Relaxed structures from a DFT study of Sb at the Σ19 (116)[1-10] symmetric tilt grain boundary in bcc Mo

They can include metastable forms and reference structures, such as a clean host or a free molecule. Learned potentials proposed many of the starting structures, and made any amorphous part.

A slab (Mo107Sb), relaxed in r2SCAN with the first 14 atoms held:
108
Lattice="4.4559 6.867 0 -4.4559 6.867 0 0 0 39.98" pbc="T T F"
Mo -1.113 6.954 18.646
Mo 3.343 6.954 18.646
Mo 1.115 4.88 19.193
Mo 1.115 11.747 19.193
Mo -1.113 2.616 19.312
Mo -1.113 9.483 19.312
Mo 1.115 2.745 20.704
Mo -1.113 4.949 20.741
Mo 1.115 9.612 20.704
Mo -1.113 11.816 20.741
Mo -3.341 7.062 21.288
Mo 1.115 7.062 21.288
Mo -1.113 2.389 22.086
Mo -1.113 9.256 22.086
Mo -1.113 4.166 6.502
Mo -1.113 11.033 6.502
Mo 1.115 1.922 7
Mo 1.115 8.789 7
Mo -1.113 6.513 7.425
Mo 3.343 6.513 7.425
Mo 1.115 4.423 7.796
Mo 1.115 11.29 7.796
Mo -1.113 2.305 8.277
Mo -1.113 9.171 8.277
Mo -3.341 6.992 8.816
Mo 1.115 6.992 8.816
Mo -1.113 4.833 9.398
Mo -1.113 11.7 9.398
Mo 1.115 2.666 9.898
Mo 1.115 9.533 9.898
Mo -1.113 7.353 10.407
Mo 3.343 7.353 10.407
Mo -3.341 5.182 10.885
Mo 1.115 5.182 10.885
Mo -1.113 3.004 11.396
Mo -1.113 9.871 11.397
Mo -3.341 7.703 11.908
Mo 1.115 7.703 11.908
Mo -1.113 5.542 12.441
Mo 3.343 5.542 12.441
Mo 1.115 3.381 12.954
Mo 1.115 10.248 12.954
Mo -1.113 8.07 13.437
Mo 3.343 8.07 13.437
Mo -3.341 5.912 13.975
Mo 1.115 5.912 13.975
Mo -1.113 3.739 14.47
Mo -1.113 10.606 14.47
Mo -3.341 8.427 14.959
Mo 1.115 8.427 14.959
Mo -1.113 6.262 15.511
Mo 3.343 6.262 15.511
Mo 1.115 4.109 16.023
Mo 1.115 10.976 16.023
Mo -1.113 1.897 16.449
Mo -1.113 8.764 16.449
Mo -3.341 6.626 17.088
Mo 1.115 6.626 17.088
Mo -1.113 4.499 17.547
Mo -1.113 11.367 17.548
Mo 1.115 2.258 17.933
Mo 1.115 9.125 17.933
Mo 1.116 4.637 22.431
Mo 1.114 11.504 22.431
Mo -1.113 6.747 22.876
Mo 3.343 6.747 22.875
Mo 1.116 2.021 23.543
Mo 1.115 8.888 23.543
Mo -1.113 4.237 23.956
Mo -1.113 11.102 23.963
Mo -3.341 6.387 24.459
Mo 1.116 6.387 24.459
Mo -1.113 8.547 25.029
Mo 3.343 8.545 25.034
Mo 1.117 3.864 25.508
Mo 1.114 10.731 25.508
Mo -1.112 6.037 26.004
Mo 3.343 6.036 26.002
Mo -3.339 8.194 26.544
Mo 1.114 8.194 26.544
Mo -1.112 3.504 27.022
Mo -1.112 10.367 27.052
Mo -3.339 5.665 27.541
Mo 1.114 5.665 27.541
Mo -1.112 7.821 28.066
Mo 3.343 7.822 28.078
Mo 1.123 3.129 28.577
Mo 1.108 9.996 28.577
Mo -1.112 5.301 29.085
Mo 3.343 5.306 29.092
Mo -3.344 7.484 29.571
Mo 1.12 7.484 29.571
Mo -1.112 2.813 30.067
Mo -1.112 9.644 30.14
Mo 1.113 4.969 30.589
Mo 1.118 11.836 30.589
Mo -1.112 7.093 31.128
Mo 3.343 7.116 31.162
Mo 1.077 2.44 31.676
Mo 1.154 9.307 31.676
Mo -1.112 11.477 32.141
Mo -1.112 4.544 32.215
Mo -3.319 6.631 32.578
Mo 1.094 6.632 32.578
Mo -1.112 2.043 32.971
Sb -1.112 8.791 33.442
Mo 1.142 4.269 33.46
Mo 1.089 11.136 33.46

A slab (Mo107Sb), relaxed in r2SCAN with the first 14 atoms held:
108
Lattice="4.4559 6.867 0 -4.4559 6.867 0 0 0 39.98" pbc="T T F"
Mo -1.113 6.954 18.646
Mo 3.343 6.954 18.646
Mo 1.115 4.88 19.193
Mo 1.115 11.747 19.193
Mo -1.113 2.616 19.312
Mo -1.113 9.483 19.312
Mo 1.115 2.745 20.704
Mo -1.113 4.949 20.741
Mo 1.115 9.612 20.704
Mo -1.113 11.816 20.741
Mo -3.341 7.062 21.288
Mo 1.115 7.062 21.288
Mo -1.113 2.389 22.086
Mo -1.113 9.256 22.086
Mo -1.113 4.162 6.501
Mo -1.113 11.029 6.501
Mo 1.115 1.917 7
Mo 1.115 8.784 7
Mo -1.113 6.508 7.425
Mo 3.343 6.508 7.425
Mo 1.115 4.418 7.796
Mo 1.115 11.285 7.796
Mo -1.113 2.3 8.277
Mo -1.113 9.167 8.277
Mo -3.341 6.987 8.817
Mo 1.115 6.987 8.817
Mo -1.113 4.828 9.398
Mo -1.113 11.695 9.398
Mo 1.115 2.661 9.898
Mo 1.115 9.527 9.898
Mo -1.113 7.348 10.407
Mo 3.343 7.348 10.407
Mo -3.341 5.177 10.885
Mo 1.115 5.177 10.885
Mo -1.113 2.999 11.396
Mo -1.113 9.866 11.396
Mo -3.341 7.698 11.908
Mo 1.115 7.698 11.909
Mo -1.113 5.538 12.441
Mo 3.343 5.538 12.441
Mo 1.115 3.377 12.954
Mo 1.115 10.244 12.954
Mo -1.113 8.066 13.437
Mo 3.343 8.066 13.437
Mo -3.341 5.908 13.975
Mo 1.115 5.908 13.975
Mo -1.113 3.736 14.47
Mo -1.113 10.603 14.47
Mo -3.341 8.424 14.96
Mo 1.115 8.424 14.96
Mo -1.113 6.259 15.511
Mo 3.343 6.259 15.511
Mo 1.115 4.106 16.024
Mo 1.115 10.973 16.024
Mo -1.113 1.895 16.449
Mo -1.113 8.762 16.449
Mo -3.341 6.624 17.087
Mo 1.115 6.624 17.088
Mo -1.113 4.498 17.548
Mo -1.113 11.365 17.548
Mo 1.115 2.256 17.934
Mo 1.115 9.123 17.935
Mo 1.115 4.638 22.434
Mo 1.115 11.502 22.43
Mo -1.113 6.748 22.872
Mo 3.343 6.748 22.872
Mo 1.115 2.023 23.543
Mo 1.115 8.887 23.548
Mo -1.113 4.236 23.96
Mo -1.112 11.103 23.96
Mo -3.34 6.389 24.464
Mo 1.116 6.387 24.462
Mo -1.11 8.547 25.029
Mo 3.341 8.547 25.029
Mo 1.116 3.863 25.513
Mo 1.116 10.729 25.513
Mo -1.107 6.037 25.997
Mo 3.339 6.037 25.998
Mo -3.34 8.189 26.536
Mo 1.116 8.191 26.557
Mo -1.112 3.507 27.035
Mo -1.112 10.374 27.035
Mo -3.34 5.67 27.549
Mo 1.116 5.673 27.548
Mo -1.109 7.832 28.06
Mo 3.341 7.832 28.06
Mo 1.116 3.135 28.573
Mo 1.116 9.997 28.587
Mo -1.116 5.31 29.087
Mo 3.348 5.31 29.088
Mo -3.34 7.471 29.547
Mo 1.116 7.466 29.606
Mo -1.124 2.796 30.1
Mo -1.099 9.662 30.1
Mo 1.116 4.931 30.624
Mo 1.117 11.839 30.594
Mo -1.136 7.121 31.127
Mo 3.369 7.122 31.127
Mo 1.117 2.373 31.615
Mo 1.116 9.32 31.673
Mo -1.095 4.586 32.174
Mo -1.127 11.453 32.174
Mo -3.34 6.652 32.544
Sb 1.117 6.72 32.986
Mo -1.016 2.265 33.062
Mo -1.206 9.131 33.063
Mo 1.117 3.902 33.524
Mo 1.117 11.037 33.451
